| Crystal | Space group | Functional | Remark | ΔE relative to I4/mcm [meV/atom] |
|---|---|---|---|---|
| CoSi₂ | Pnnm, #58 | HSE06 | doubtful: it includes the strain energy of another functional's geometry | 109.2 |